Simulation summary

Task: estimate the WC result for neutral interstitial Cu (Cu$_{\mathrm{i}}$) in tetragonal Ge$_{2}$Si (space group #119) (30-atom simulation cell).
Answer: calculated gap between filled and empty levels 0.000 eV

Task: estimate the GGA-PBE result for a neutral Ga vacancy defect (VGa) in a sheet of GaTe (36-atom simulation cell) (remark: doubtful).
Answer: net spin moment of the cell 0.004 μB and largest spin moment on one atom 0.000 μB

Q: What does r²SCAN give for a neutral Se-on-Bi antisite in Na3BiSe4 (space group I-43m) (32-atom cell, from the pure elements)?
A: The formation energy is 1.32 eV.

Q: What does rev-vdW-DF2 give for FeNbO2Se2 (space group P2/m)?
A: The volume is 16.2 Å³/atom.

Q: What does GGA-PBEsol give for antifluorite potassium hexachloroplatinate(IV) (space group Fm-3m, No. 225)?
A: The lattice constant a is 9.711 Å.
Experiment gives K2PtCl6 (Fm-3m) a = 9.73 Å (K2PtCl6 type).

Task: estimate the GGA-PBEsol result for a Ni-for-Co substitution (NiCo) in cubic CoCuAl (space group #216) (1 of 8 replaced) (remark: doubtful).
Answer: net spin moment of the cell 0.067 μB, largest spin moment on one atom 0.251 μB and spin polarisation near the Fermi level -44.23 %

Q: What does GGA-PBEsol give for α-Cr (0 0 1) (thickness t = 4.2 Å) (remark: doubtful)?
A: The mean distance to the nearest neighbour is 2.398 Å, the distance between the film's outermost nuclei is 2.681 Å and the shortest distance between two atoms is 2.398 Å.

Q: What does optB86b-vdW give for CaCu5-type LaNi$_{5}$?
A: The calculated band gap is 0.00 eV.
Measurements on it find a band gap of 0 eV (Haucke compound, a metal, no gap).

Task: estimate the rigid-ion Morse (force field) result for ilmenite-type CoTiO$_{3}$.
Answer: highest zone-centre vibration of the computed cell 789.5 cm⁻¹

Task: estimate the GGA-PBE result for orthorhombic SnGeN$_{2}$ (0 1 0) (space group #46) (thickness t = 11.5 Å).
Answer: electron affinity 3.77 eV

Task: estimate the MACE-MPA-0 (machine-learned potential) result for a neutral O vacancy (2-fold site) in Ca3P2O8 (space group R-3m) (52-atom cell, from the pure elements).
Answer: formation energy 4.58 eV

Q: What does PET-OMat-S (machine-learned potential) give for a Nb-for-Zr substitution (NbZr) (site 2 of 2) in orthorhombic Zr$_{3}$SiO$_{8}$ (space group #65) (1 of 6 replaced)?
A: The substitution energy is 2.87 eV.